Calculated properties

compound & system & theory & remark & ¹⁷O QCC (C_Q) [MHz] \\
\hline
InGaZnO4 in the amorphous phase & O atom (bonded to 2 In, 1 Ga and 1 Zn at 1.86 to 2.33 Å), defect-free, quenched sample 2 & LAK on r2SCAN geometries & such values missed their lab check; a learned potential made the glass & 1.58 \\